DFT results

At the ωB97X-D3(BJ) level, TS(MoO2Br2 + Si2H6 → MoO(SiH3O)(SiH3)Br2, gas-phase addition) (singlet reaction channel) shows a breaking Si–Si bond length of 2.72 Å, a Mayer bond index of the cleaving Si–Si bond of 0.45, a length of the developing molybdenum–silicon bond of 2.66 Å, a Mayer bond order of the incipient Mo···Si bond of 0.64, a length of the developing silicon–oxygen bond of 2.06 Å and a Mayer bond order of the incipient Si···O bond of 0.48.
At the rev-vdW-DF2 level, the band of the O-H stretch of OH bonded to Si (2 modes per cell) at the reacting site before the step O-H* + Si(nPr)(OMe)3 → O-Si(nPr)(OMe)2* + MeOH on amorphous SiO2 with 4.1 OH per nm² (1.5 nm² cell) (remark: one small patch, and a learned potential made the glass) shows an average interatomic distance in the bonds that stretch of 0.970 Å.
At the LAK ΔSCF on r2SCAN geometries level, an O atom (of a hydroxyl; neighbours In at 2.24 Å (which has 5 O), In at 2.31 Å (5 O), In at 2.52 Å (6 O); H at 0.971 Å; 0.97 Å from the defect) at interstitial H (charge -1; as a hydroxyl; nearest metals In at 2.7 Å, In at 2.7 Å, In at 2.9 Å, In at 3.1 Å and Zn at 3.1 Å) in a-In-Zn-O (cation ratio In:Zn = 1:1) (remark: a learned potential made the glass; it may ionize in a larger cell; metals trap two of the electrons, and in HSE06 such forms are almost never as stable as charge +1; includes a lasting rearrangement of the glass; without the cell's charged background, about 0.2 eV higher per unit of positive charge) shows an O 1s core-level binding energy shift relative to the O average in the defect-free film of 1.54 eV.
At the HSE06 level, iron-doped ZrO2 in the polar Pca2_1 phase, Fe on 18.8% of cation sites with compensating V_O on 4.69% of O sites (σ = 0, Zr26Fe6O61 SQS (one configuration), monodomain, direction 1 = longest axis, direction 3 = +P defined from the fluorite structure) (remark: not checked against measurements) shows a piezoelectric coefficient d33 of -4.7 pm/V, a piezoelectric coefficient d31 of -8.8 pm/V, a piezoelectric coefficient d32 of -2.5 pm/V, a piezoelectric coefficient d15 of -12.0 pm/V, a piezoelectric coefficient d24 of 8.2 pm/V and a piezoelectric strain coefficient d33,f of a laterally clamped film, along c of -6.67 pm/V.
At the r2SCAN on HSE06 geometries level, a S dopant on an O site in monoclinic hafnium oxide (charge +1, spin 1/2, on the O site with 3 Hf at a mean 2.08 Å, about C1 symmetry, nucleus: Hf with 6 O at 2.05 to 2.25 Å and 1 S at 2.43 Å, 2.43 Å from the atom with the most spin) (remark: this charge is never the stable one) shows a Voronoi spin population of the atom of 0.012 electrons.
According to r2SCAN+rVV10, an N atom (in C6H18N3Si; bonded to 2 C and Si; N-C 1.45 Å, N-Si 1.72 Å) of reacted SiH(NMe2)3 (split into C6H18N3Si (on Si) and H (on Ni)) on bare (010) surface of NiSi (space group Pnma, b < a and b < c) (surface coverage 0.89 nm⁻²) (remark: the thin slab distorts; the surface is metastable, as it has a lower form; other products may be lower) has a Δz above the uppermost heavy atom of the adsorbate-free surface of 3.5 Å.
According to HSE06-D3(BJ) on r2SCAN+rVV10 geometries, bilayer SnS2 (antiparallel, AbC AcB stacking) (under +4% biaxial strain, stacking listed bottom to top, anions in uppercase) (remark: not checked against measurements) has a dipole potential step (upper vacuum relative to lower vacuum) of 13.2 mV.
At the r2SCAN+rVV10//rev-vdW-DF2 level, P2 adsorbed on the Al/Sc termination of Al3Sc(111) (remark: the same calculation in rev-vdW-DF2 missed its lab check) shows a ΔE_form (ref. PH3(g) and H2(g)) of -1.99 eV.
At the scalar-relativistic r2SCAN level, an isolated Kr⁰–Re⁰ atom pair (lowest-energy electronic solution found) shows an energy separation of the two lowest-lying electronic configurations found at an internuclear distance of 0.35 Å of 0.52 eV, an energy separation of the two lowest-lying electronic configurations found at an internuclear distance of 0.45 Å of 0.97 eV, an energy separation of the two lowest-lying electronic configurations found at an internuclear distance of 0.9 Å of 0.87 eV, an energy separation of the two lowest-lying electronic configurations found at an internuclear distance of 1.1 Å of 0.69 eV, an energy separation of the two lowest-lying electronic configurations found at an internuclear distance of 1.3 Å of 0.14 eV and an energy separation of the two lowest-lying electronic configurations found at an internuclear distance of 1.4 Å of 0.51 eV.
According to PBEsol, a Zn dopant on a Be site in wurtzite beryllium oxide in No. 186 (net charge -2 e) has an interatomic separation r(Zn-O) for the 2 O atoms closest to Zn of 1.97 Å, a radial force constant k_r between Zn and each of its 2 nearest O neighbours of 7.8 eV/Å², a separation between zinc and its 3rd closest neighbouring oxygen atom of 2.05 Å, a Zn–O bond-stretching force constant k (3rd closest O atom) of 5.5 eV/Å², a d(Zn–Be) to the closest Be atom of 2.13 Å and a Zn–Be stretching force constant for the nearest Be atom of 6.6 eV/Å².
According to r2SCAN-D4/SMD//B3LYP-D4 with no outer waters, the aqueous conversion of [Cu(H2PO4)(H2O)5]⁺ (octahedral, doublet, ligand bound by 1 phosphoryl O, protonated at phosphoryl O ×2) to [Cu(H2PO4)(H2O)4]⁺ (square pyramidal, doublet, ligand bound by 1 phosphoryl O, protonated at phosphoryl O ×2) (balanced by liquid water; ligand, in any protonation state: phosphate) (remark: not checked against measurements) has a Gibbs energy change under standard-state conditions at 25 °C of -1.6 kJ mol⁻¹.
According to LDA, Sc-doped wurtzite AlN with Sc on 16.7% of cation sites ((0001) growth plane, -1% biaxial strain, disorder represented by a single quasi-random Al40Sc8N48 supercell) (remark: the same calculation in r2SCAN+rVV10 missed its lab check) has an electronic dielectric constant in the basal plane of 4.90 and an out-of-plane optical dielectric constant (parallel to c) of 5.15.
According to r2SCAN, CoSiTa in No. 62 (lattice parameters b < a < c) has a cell length a of 6.179 Å, a cell parameter along the b axis of 3.630 Å and a cell parameter along the c axis of 6.973 Å.
At the optB88-vdW//rev-vdW-DF2 level, Si2Cl6 on Si-terminated Mo5Si3(110) (remark: the same calculation in rev-vdW-DF2 missed its lab check on binding energies) shows a harmonic ΔG_ads at 200 °C, 10 Pa of 0.61 eV, a harmonic ΔG_ads at 300 °C, 10 Pa of 0.87 eV and a harmonic ΔG_ads at 400 °C, 10 Pa of 1.12 eV.
According to HSE06 on r2SCAN geometries, a Zn atom (neighbours O at 1.92, 1.96, 2.08, 2.08 and 2.19 Å; nearest metal Zn at 2.61 Å; 3.9 Å from the defect) at interstitial H (charge 0; as H on metal; nearest metals In at 1.9 Å, Ga at 2.0 Å, Zn at 2.4 Å, In at 3.5 Å and Zn at 3.6 Å) in a-In–Ga–Zn–O with cation ratio In:Ga:Zn = 3:1:1 (remark: a learned potential made the glass; the structure isn't a minimum in HSE06; the isotropic part lacks core polarization; this form is never the stable one in HSE06) has an a_iso(⁶⁷Zn) of -20.7 MHz, a ⁶⁷Zn hyperfine coupling A_xx (smallest-magnitude principal value) of -16.6 MHz, a principal value of A(⁶⁷Zn) with the second-largest magnitude of -21.2 MHz and a largest-magnitude principal value of the ⁶⁷Zn hyperfine tensor of -24.3 MHz.
At the HSE06 on r2SCAN geometries level, F-43m 3C-SiC with In impurities filling 3.7% of the Si sites (N_In = 1.8×10²¹ cm⁻³) (periodic dopants in charge state q = 0, undoped lattice parameters from r2SCAN, w/o SOC) (remark: not checked against measurements; its carriers are neither clearly free nor bound) shows a mag. moment/dopant of 1 μB, a μ(In) of 0.09 μB and a moment carried by the atoms neighbouring indium of 0.35 μB.
At the r2SCAN on r2SCAN+rVV10 geometries level, 2H-WSe2 (space group P63/mmc) doped with 2.0×10²¹ cm⁻³ arsenic occupying 6.25% of the selenium sites (layered bulk, neutral dopants in a periodic supercell, undoped r2SCAN+rVV10 lattice parameters, without SOC) (remark: not checked against measurements) shows a folding-corrected band slope dE/dk at the Fermi surface relative to the undoped band's of 0.98, a retained spectral weight (unfolded band, Fermi surface) of 82 %, an As character of the band at the Fermi surface of 7.4 % and a pre-doping band weight on the replaced atom at E_F of 1.5 %.
At the r2SCAN ΔSCF level, an O atom (of a hydroxyl; neighbours Zn at 1.96 Å (which has 4 O), Zn at 2.14 Å (5 O), Ga at 2.30 Å (6 O); H at 0.983 Å; 0.98 Å from the defect) at interstitial H (charge +1; as a hydroxyl; nearest metals Ga at 2.5 Å, Zn at 2.5 Å, Zn at 2.7 Å, Ga at 2.8 Å and Ga at 3.0 Å) in amorphous InGaZnO4 (remark: a learned potential made the glass; includes a lasting rearrangement of the glass; without the cell's charged background, about 0.2 eV higher per unit of positive charge) shows an O 1s core-level binding energy shift relative to the O average in the defect-free film of 0.76 eV.
At the ωB97M(2)//PBE0-D3(BJ) level, the gas-phase reaction Al(CH3CH(CH2)CH3)2I → AlI + CH3CH(CH3)CH2CH2CH(CH3)CH3 (remark: not checked against measurements) shows a molar reaction enthalpy at 298 K of 88.2 kJ mol⁻¹.
According to DD-PBE0 on HSE06 geometries, a Zr self-interstitial in monoclinic zirconia in No. 14 (charge +1, spin 1/2, about C1 symmetry, nucleus: O with 4 Zr at 2.14 to 2.24 Å, 2.16 Å from the atom with the most spin) has a ¹⁷O hyperfine coupling (A_xx + A_yy + A_zz)/3 of 1.95 MHz, an anisotropic ¹⁷O hyperfine coupling constant b (A∥ = a + 2b) of -3.81 MHz, a ¹⁷O C_Q of 1.16 MHz and a Voronoi spin population of the atom of 0.044 electrons.
According to r2SCAN+rVV10, H2S on NH-terminated θ-TaN(0001), a complete NH layer occupying the next N sites (coverage 1.12 × 10¹⁴ cm⁻², molecular state) (remark: an idealized termination) has an E_def,surf of 0.03 eV, an adsorbate contribution to the deformation energy of 0.00 eV, an adsorbate-surface interaction energy E_int at the adsorbed geometry of -0.29 eV, a nonlocal correlation contribution to the adsorption energy (dispersion) of -0.15 eV, a zero-point vibrational energy difference upon adsorption of 0.04 eV and a top harmonic vibrational wavenumber of the adsorbate of 2695 1/cm.
At the B2GP-PLYP-D3(BJ)//ωB97X-D3(BJ) level, the gas-phase ion-pair formation e⁻ + Zr(CF3)(OMe)3 → Zr(CF3)(OMe)2⁺ (rearranged) + OCH3⁻ + e⁻ (remark: not checked against measurements) shows a 0 K thermochemical threshold energy of 8.55 eV.
At the PBEsol on r2SCAN+rVV10 geometries level, CdZrO3 crystallized in a perovskite lattice (fully relaxed, R3c, pseudocubic setting, a ≤ b ≤ c) (remark: not checked against measurements) shows a mean Z*_aa(O) of -2.76 e, a mean Born effective charge Z*_bb of O of -2.76 e and a Born effective charge along c averaged over all O ions of -2.76 e.
According to r2SCAN, a Ga atom (bonded to 5 O; 3.77 Å from the defect) at interstitial H (charge +1; as a hydroxyl; nearest metals Ga at 2.7 Å, In at 2.8 Å, In at 2.8 Å, In at 2.8 Å and Zn at 2.9 Å) in a-In–Ga–Zn–O with cation ratio In:Ga:Zn = 3:1:2 (remark: not checked against measurements; a learned potential made the glass; includes a lasting rearrangement of the glass; without the cell's charged background, about 0.2 eV higher per unit of positive charge; with the core hole its sign may differ) has an initial-state Ga 1s core-level binding energy shift relative to the Ga average in the defect-free film of -0.08 eV and a Ga 1s binding energy shift in the initial-state approximation, relative to the same atom without the defect of 0.01 eV.